Computed values

pristine β-Si₃N₄(0001), F atom (in F2S; bonded to S; F-S 1.57 Å) of reacted SF6 (split into F2S (on N) and 4 × F (on Si)), coverage 0.67 per nm² | r²SCAN ΔSCF on r²SCAN+rVV10 geometries (remark: not checked against measurements; the surface is metastable, as it has a lower form; other products may be lower) | core-level F 1s binding-energy shift (relative to F bonded to S in gaseous SF6): -2.01 eV | initial-state part of the F 1s shift (relative to F bonded to S in gaseous SF6): 0.02 eV | final-state (screening) part of the F 1s shift (relative to F bonded to S in gaseous SF6): -2.03 eV
BP (F-43m) at a substitutional Se doping level of 6.7×10²⁰ cm⁻³ (P-site dopant fraction x = 1.56%), periodic array of neutral dopants, at the undoped r2SCAN lattice, no spin-orbit coupling | r²SCAN (remark: not checked against measurements) | dopant scattering potential for electrons (rms matrix element times cell volume, between states 0.69 Å⁻¹ apart and 0.04 eV from the band edge): 5 eV Å³
TS geometry for migration of atomic nitrogen into Mo(100), the most weakly bound atom of an adsorbed layer of 10.1 N atoms/nm² (8 per cell), with the others left on the surface, between its most stable site up to 2.15 Å deep and that 2.15 to 4.3 Å deep | rev-vdW-DF2 | largest displacement of a host atom (in the cell, from all its N atoms together): 0.86 Å | strain energy of the host lattice (in the cell, from all its N atoms together): 4.38 eV
gaseous Co(CO)3, name: tricarbonylcobalt | binary-encounter-Bethe (BEB) theory on G0W0 levels//ωB97X-D3(BJ) (remark: not checked against measurements) | peak total electron-impact ionization cross section: 13.2 Å² | electron energy at the peak of the ionization cross section: 100 eV
amorphous In-Ga-Zn-O (In:Ga:Zn = 1:4:1), In atom (with a share of the trapped electrons; neighbours O at 2.11, 2.30, 2.44 and 2.55 Å; nearest metal Ga at 2.75 Å; 3.47 Å from the defect) at interstitial H (charge -1; as a hydroxyl; nearest metals Ga at 2.5 Å, Zn at 2.7 Å, In at 2.7 Å, Ga at 3.0 Å and In at 3.0 Å) | r²SCAN ΔSCF (remark: not checked against measurements; a learned potential made the glass; it may ionize in a larger cell; metals trap two of the electrons, and in HSE06 such forms are almost never as stable as charge +1; includes a lasting rearrangement of the glass; without the cell's charged background, about 0.2 eV higher per unit of positive charge) | core-level In 3d binding-energy shift (relative to its element's mean in the defect-free film): -0.72 eV
α-germanium, Sb_Ge–P_Ge center, net spin 1 μB at charge +1 and 0 μB at charge 0 | HSE (remark: one charge is never the lowest (negative U); it has rearranged away from the named sites; the pair isn't bound at some charges) | mass-weighted displacement ΔQ between the charge states (+1/0): 6.29 amu^½ Å | largest displacement of an atom between the charge states (+1/0): 0.90 Å
HfZrO4 (space group Pc), C on O's site next to Ta on Hf's site, polar orthorhombic phase, Hf and Zr in alternate (001) planes, charge -3, on the O site with 2 Hf at 2.13 to 2.25 Å and 2 Zr at 2.13 to 2.26 Å, atom: O with 1 Hf at 2.05 Å, 1 Ta at 2.13 Å, 2 Zr at 2.18 to 2.44 Å and 3 O at 2.46 to 2.56 Å, 2.1 Å from the defect | r²SCAN ΔSCF (remark: such values missed their lab check) | core-level O 1s binding-energy shift (relative to the same site in the perfect crystal): -0.31 eV | core-level O 1s binding-energy shift (relative to the mean over O's sites in the perfect crystal): -0.53 eV | initial-state part of the O 1s shift (relative to the same site in the perfect crystal): -0.08 eV | final-state (screening) part of the O 1s shift (relative to the same site in the perfect crystal): -0.23 eV
substitutional Al on the Si sublattice at the (211) twin boundary in C11b WSi₂, substituting for Si 1.2 Å from the boundary plane, one solute atom per 0.85 nm² | r²SCAN (remark: not checked against measurements) | segregation energy from a substitutional site in bulk WSi2 (negative if bound): 0.12 eV
rhombohedral LaAlO3 (space group R-3c), interstitial P | DD-RSH-CAM | distance from the P atom to its nearest neighbour, O (charge +5): 1.50 Å | distance from the P atom to its nearest neighbour, O (charge +3): 1.56 Å | distance from the P atom to its nearest neighbour, O (charge +1): 1.70 Å | distance from the P atom to its nearest neighbour, O (charge -1): 1.63 Å
clean GaAs(110), reaction Ga(C2H5)3(g) → Ga(C2H5)2* + C2H5* (dissociative adsorption; Ga(C2H5)2 goes to the As atom and C2H5 to the Ga atom) at two bonded surface atoms (bare Ga and bare As), 1.35 nm² cell | r²SCAN+rVV10 | length of the new Ga-As bond in the product: 2.41 Å | length of the new C-Ga bond in the product: 1.99 Å
amorphous In-Ga-O with In:Ga = 2:1, Ga atom (bonded to 5 O; 2.01 Å from the defect) at an O vacancy (charge +2; the missing O was bonded to 2 In and 1 Ga; nearest metals Ga at 2.0 Å, In at 2.3 Å, In at 2.5 Å, Ga at 2.7 Å and In at 3.0 Å) | HSE06 on r²SCAN geometries (remark: such values missed their lab check; a learned potential made the glass) | quadrupole coupling C_Q of ⁷¹Ga: 17.6 MHz
the aqueous conversion of [VO(C2H5O7P2)(OH)(H2O)2]²⁻ (distorted octahedral, doublet, ligand bound by 2 phosphoryl O, protonated at alcohol O and phosphoryl O) to [VO(C2H4O7P2)(H2O)2]²⁻ (trigonal bipyramidal, doublet, ligand bound by 2 phosphoryl O, protonated at alcohol O), balanced by liquid water; ligand, in any protonation state: 1-hydroxyethane-1,1-diphosphonate | PBE0-D3(BJ)/SMD//B3LYP-D4 with no outer waters (remark: not checked against measurements) | standard Gibbs energy change at 25 °C: 8.5 kJ/mol
amorphous InGaZnO₄ quenched at 270 K/ps, O atom (neighbours Ga at 1.85 Å (which has 2 O), Ga at 1.92 Å (5 O), In at 2.16 Å (6 O); 2.54 Å from the defect) at an O vacancy with one H 2.7 Å away (charge -1; as H on metal; the missing O was bonded to 1 In, 1 Ga and 1 Zn; the metals nearest to the vacant site are In at 1.3 Å, Ga at 1.6 Å, Zn at 2.7 Å, In at 3.1 Å and Ga at 3.4 Å) | LAK ΔSCF on r²SCAN geometries (remark: not checked against measurements; a learned potential made the glass; metals trap two of the electrons, and in HSE06 such forms are almost never as stable as charge +1; without the cell's charged background, about 0.2 eV higher per unit of positive charge) | core-level O 1s binding-energy shift (relative to its element's mean in the defect-free film): 0.02 eV
amorphous Ga2O3, Ga atom (bonded to 6 O at 1.87 to 2.07 Å), defect-free, quenched sample 6 | HSE06 on r²SCAN geometries (remark: such values missed their lab check; a learned potential made the glass) | quadrupole coupling C_Q of ⁷¹Ga: -11.6 MHz
amorphous In-Ga-O with In:Ga = 1:2, In atom (neighbours O at 2.04, 2.12, 2.15 and 2.30 Å; H at 1.81 Å; nearest metal Ga at 3.25 Å; 1.81 Å from the defect) at interstitial H (charge -1; as H on metal; nearest metals In at 1.8 Å, In at 1.9 Å, Ga at 2.6 Å, Ga at 3.0 Å and Ga at 3.1 Å) | HSE06 ΔSCF on r²SCAN geometries (remark: not checked against measurements; a learned potential made the glass; usually not the lowest form at this charge; includes a lasting rearrangement of the glass; without the cell's charged background, about 0.2 eV higher per unit of positive charge) | core-level In 3d binding-energy shift (relative to its element's mean in the defect-free film): 0.09 eV
substitutional N on an O site with added H near the amorphous Al₂O₃/amorphous In₃GaZn₂O₈ interface, 0.1 Å into the amorphous In3GaZn2O8 from interface 1 | HSE (remark: one site in one model; includes a wider rearrangement of the stack; its depth differs with its charge; not checked against measurements) | binding energy (positive if bound) relative to a free H atom (charge +2 before and after): 3.47 eV
the reaction Ru(Me-amd)2(CO)2* → Ru(CH3NC(CH3)NCH2)(Me-amd)(CO)2* + H* on Al-terminated RuAl(100) precovered with 22.3 Ru per nm², 1.61 nm² cell, Me-amd: N,N'-dimethylacetamidinate | rev-vdW-DF2 (remark: this method missed its lab check on clean surfaces' barriers; an adsorbed state may be short-lived; the search may have missed a lower arrangement of the layer) | activation barrier from the adsorbed reactant: 0.55 eV
amorphous In-Ga-Zn-O (In:Ga:Zn = 1:1:2), Ga atom (with a share of the trapped electrons; neighbours O at 1.89, 1.90 and 1.91 Å; nearest metal In at 2.66 Å; 1.63 Å from the defect) at an O vacancy holding one H (charge -1; as H on metal; the missing O was bonded to 1 In, 1 Ga and 2 Zn; nearest metals In at 1.6 Å, Ga at 1.6 Å, Zn at 2.5 Å, Ga at 2.9 Å and Zn at 2.9 Å) | r²SCAN ΔSCF (remark: not checked against measurements; a learned potential made the glass; metals trap two of the electrons, and in HSE06 such forms are almost never as stable as charge +1; without the cell's charged background, about 0.2 eV higher per unit of positive charge) | core-level Ga 2p binding-energy shift (relative to its element's mean in the defect-free film): -0.57 eV
hydrolytic Ge–O bond scission of Ge(OH)₃-OH by H₃O⁺ in aqueous acid, 3 further explicit waters, etchant at 1 mol/L, associative path | r²SCAN-D4/SMD//B3LYP-D4 (remark: this method missed its lab check; the change with temperature is unreliable; probably too high, as the hydronium must stay beside the bond) | log10 of the Eyring rate per bond in s⁻¹ (80 °C, 1 mol/L of etchant): 5.7 | log10 of the Eyring rate per bond in s⁻¹ (160 °C, 1 mol/L of etchant): 5.1
carbon-doped oxide (SiCOH) with one CH3 per Si (amorphous Si₂₂C₂₂O₃₃H₆₆ model), reaction Si-CH3 + HBr → Si-Br + CH4 of one molecule with one Si-CH3 bond, at one 1.84 Å bond picked for a low transition state, with the attacked Si bonded to 3 O and 1 C, and the leaving C to 3 H and 1 Si at angles of 111°, 111° and 112° to the bond, at the transition state | r²SCAN+rVV10 (remark: the glass is a bond-switching model) | imaginary wavenumber with the rest of the glass held still: 86 cm-1 | distance from the attacked Si to the leaving C: 2.32 Å | distance from the attacked Si to the molecule's Br: 2.94 Å | distance from the molecule's Br to the transferred H: 2.21 Å | distance from the leaving C to the transferred H: 1.16 Å
gaseous ScCl3(thf)⁻, doublet, anion of: trichloro(tetrahydrofuran)scandium | ωB97X-D3(BJ) | Hirshfeld spin population on the tetrahydrofuran ligand: 0.05
gaseous PF3, name: phosphorus trifluoride | G0W0@ωB97X-D3(BJ)//ωB97X-D3(BJ) | binding energy of occupied level 1 (counted from the highest, with levels of like energy grouped): 12.2 eV | binding energy of occupied level 2 (counted from the highest, with levels of like energy grouped): 15.9 eV | binding energy of occupied level 3 (counted from the highest, with levels of like energy grouped): 16.4 eV | binding energy of occupied level 4 (counted from the highest, with levels of like energy grouped): 17.5 eV | binding energy of occupied level 5 (counted from the highest, with levels of like energy grouped): 18.6 eV | binding energy of occupied level 6 (counted from the highest, with levels of like energy grouped): 19.5 eV
GaP (F-43m) with a substitutional carbon concentration of 1.5×10²¹ cm⁻³ (6.25% of the gallium sublattice), periodic array of neutral dopants, at the undoped r2SCAN lattice, no spin-orbit coupling | HSE06 on r²SCAN geometries (remark: not checked against measurements) | computed mean energy of the minority-spin impurity band in the gap (above the valence band edge): 1.98 eV | computed bottom of the minority-spin impurity band in the gap (above the valence band edge): 1.40 eV | computed top of the minority-spin impurity band in the gap (above the valence band edge): 2.13 eV | filling of the minority-spin impurity band in the gap: 25 % | share on C of the minority-spin impurity band in the gap: 16 % | share on C's neighbors of the minority-spin impurity band in the gap: 29 %
dissociation of adsorbed CH₂N into adsorbed HCN and H on the N-covered, Si-terminated Mo₃Si(110) surface (11.8 N nm⁻²), 1.35 nm² cell | optB88-vdW//rev-vdW-DF2 (remark: not checked against measurements; the surface itself rearranges; the layer rearranges into a higher form than its reference, and a lower one may exist; the layer has a lower arrangement that the search missed; may include a further rebuilding of the surface) | reaction energy (each species adsorbed separately): -0.10 eV